Computed values

Formula	Space group	System	Theory	Remark	Result
C2 N1 Zr6	-	thin (101)-oriented layer, ~10 Å thick ({301} of the parent tetragonal lattice), outermost C replaced by Si	r2SCAN	-	work function Φ 4.77 eV
Ir3 Sc4(0001) surface	R-3m, rhombohedral	21.9-Å-thick slab	mBEEF	-	work function Φ 2.94 eV
Fe11 Si5	Pm-3m, cubic	substitutional osmium impurity at the iron site (next to 3 Fe and 5 Si), 1-in-22 replacement	PBEsol	-	density of states N(E) averaged over approximately E_F ± 0.4 eV 0.764 states/eV per atom; spin polarisation near the Fermi level 35.86 %; cell spin magnetic moment 24.38 Bohr magnetons; largest atomic spin magnetic moment 2.574 Bohr magnetons
Fe4 Mo1(1 1 0) surface	I4/m, tetragonal	13.5-Å-thick slab	r2SCAN	doubtful	density of states N(E) averaged over approximately E_F ± 0.2 eV 0.589 states/eV per atom; spin polarisation near the Fermi level -11.40 %; largest atomic spin magnetic moment 3.051 Bohr magnetons
La3RuIn	P63/mmc	(10-10) surface, 19.5 Å film	r2SCAN	-	specific surface energy 0.65 J m⁻²
Co2 La1(11-20) surface	P6/mmm, hexagonal	5.8-Å-thick slab	r2SCAN	-	specific surface energy 1.40 J m⁻²
As4 Ga4 In1 Sb1(0 1 0) surface	Cm, monoclinic	6.2-Å-thick slab	HSE06	-	electron affinity 4.48 eV
Al2 C3 N3 Ti8	P-3m1, trigonal	-	r2SCAN	-	a-axis length 3.032 Å; c-axis length 23.43 Å
Co5 Ir1 Rh2	I4/mmm, tetragonal	-	PBEsol	-	E_f 0.06 eV atom⁻¹
Fe6PtNi2	C2/m	-	PET-OMat-S (machine-learned potential)	-	compression modulus 160 GPa
Mo1 O12 Y6	R-3, rhombohedral	-	PBEsol	-	computed width of the largest electronic gap close to E_F 2.316 eV; computed energy gap between occupied and unoccupied states 2.316 eV
In4NP2As	Pmm2	neutral In vacancy (next to 2 As and 2 P), 32-atom cell, from the pure elements	r2SCAN	-	energy of formation 3.83 eV